At the DFT (PBEsol) level, yttrium digermanate (Y<sub>2</sub>Ge<sub>2</sub>O<sub>7</sub>) (space group C2/m, monoclinic) (+2% equibiaxial strain in (001)) (remark: doubtful: two programs disagree under PBEsol) shows a lowest zone-center optical phonon frequency (negative if imaginary) of 18.75 cm-1.
According to r2SCAN+D4, MgCd2BeTe4 (space group Pm) has a static dielectric constant ε<sub>0</sub> of 9.2.
According to WC, NbRhPtAg (space group I-4m2, tetragonal) has an electronic density of states near the Fermi level (within about 0.2 eV) of 0.436 states/eV per atom and an average Fermi velocity of 5.407 10⁵ m/s.
According to HISS, ordered In<sub>0.25</sub>Al<sub>0.75</sub>P (space group P3m1, trigonal) ([0001], [1-100] shear strain component = +6.75%) has a theoretical band gap of 2.34 eV.
According to HSE06 hybrid DFT, LaNiO<sub>2</sub> (space group P4/mmm, tetragonal) (-2.4% equibiaxial strain in (001)) (remark: doubtful; without LO-TO splitting) has a highest Γ-point phonon frequency of 631 cm-1.
According to r2SCAN+D3(BJ)+SOC, AlCrO2Cl2 (space group Pmm2) has a net magnetization of 0.50 μB/atom.
At the PET-MAD-S 1.6 (machine-learned potential) level, V<sub>2</sub>Rh<sub>3</sub>Ir<sub>3</sub> (space group P-6m2, hexagonal) shows a stiffness matrix element C44 of 129.2 GPa, a Poisson's ratio (Hill) of 0.253, a polycrystalline P-wave velocity of 5.595 km/s, a transverse acoustic velocity v<sub>T</sub> in polycrystalline form of 3.220 km/s and a Debye temperature from elastic constants of 445.5 K.
According to DFT (PBEsol), CuHg<sub>2</sub>AlSe<sub>4</sub> (space group I-42m, tetragonal) has a volume of 24.8 Å³ per atom.
According to SevenNet-0 (machine-learned potential), Ga<sub>4</sub>GeBi<sub>2</sub>Se (space group I-42m, tetragonal) has a volume of 29.0 Å³ per atom.
According to DFT (PBEsol), BaTeSe<sub>2</sub> (space group P4mm, tetragonal) (+1% equibiaxial strain in (001)) has a ΔE vs. the undeformed cell of 2.700 meV per atom and an average in-plane normal stress (+ tensile, − compressive) of 1.398 GPa.
At the DFT (PBEsol) level, AlSiO3 (space group P-31m) shows a Debye temperature from elastic constants of 793.7 K.
According to r2SCAN meta-GGA, CaCdPH (space group R-3m) (on the lattice of CaZnPH) has a lowest zone-center optical phonon frequency (negative if imaginary) of 83.64 cm-1.
According to r2SCAN+D3(BJ), In<sub>3</sub>GaSe<sub>2</sub>S<sub>2</sub> (space group R3m, rhombohedral) (uniaxial strain ε = -1.5% along [11-20]) has a strain averaged over the two transverse directions of 0.397 %.
According to r2SCAN meta-GGA, Y4LiZn (space group P4/mmm) has an enthalpy of formation of -0.08 eV atom⁻¹.
At the r2SCAN meta-GGA level, Cd<sub>6</sub>Be<sub>2</sub>Se<sub>5</sub>Te<sub>3</sub> (space group P3m1, trigonal) shows a density ρ of 5.424 g/cc, an average nearest-neighbor distance of 2.544 Å, a lattice parameter along the a axis of 4.272 Å, a unit-cell edge length c of 28.47 Å and an average distance from the Be site to its 4 nearest neighbors of 2.475 Å.
At the DFT (PBEsol) level, CsRbLiBi (space group P2<sub>1</sub>/m, monoclinic) shows a volume of 41.8 Å³ per atom.